Simulation summary

When As2 Ir2 La1 (P4/nmm) is calculated with DFT (PBEsol), the bulk modulus B0 is 169 GPa. We ran DFT (r2SCAN) on Li6 O6 Te1 (R-3) and found that its bulk modulus B0 is 53 GPa. When Cu2 In2 S5 Zn1 (Cm) is calculated with r2SCAN+rVV10, the bulk modulus B0 is 77 GPa. We ran r2SCAN+rVV10 on Pt4 Si1 (P4/nmm) and found that its bulk modulus B0 is 252 GPa. When B2 La3 N4 (Immm) is calculated with DFT (r2SCAN), the bulk modulus B0 is 144 GPa. We ran DFT (r2SCAN) on BiRhSe (P213) and found that its bulk modulus B0 is 112 GPa. We ran r2SCAN+rVV10 on H6 Na2 O6 Pt1 (R-3) and found that its bulk modulus B0 is 37 GPa. When Mg1 O10 V4 (P-1) is calculated with r2SCAN+U, the bulk modulus B0 is 74 GPa. We ran r2SCAN+rVV10 on Dy4 Hg5 Ni2 (P2/m) and found that its bulk modulus B0 is 78 GPa. We ran r2SCAN+rVV10 on La3 S2 Te1 (P-3m1) and found that its bulk modulus B0 is 76 GPa. When Ir2 O9 Ra4 (P-3m1) is calculated with DFT (r2SCAN), the bulk modulus B0 is 87 GPa. When Ba4 Ga1 O1 (P2_1/m) is calculated with DFT (r2SCAN), the bulk modulus B0 is 15 GPa. We ran DFT (r2SCAN) on Al1 Ni2 Si3 (P-4m2) and found that its bulk modulus B0 is 166 GPa. We ran DFT (PBEsol) on Si2ON2 (Cmc21) and found that its bulk modulus B0 is 125 GPa. When Li4Sn (R-3m) is calculated with DFT (r2SCAN), the bulk modulus B0 is 26 GPa. We ran DFT (r2SCAN) on Y4RuIn3 (Im-3m) and found that its bulk modulus B0 is 76 GPa.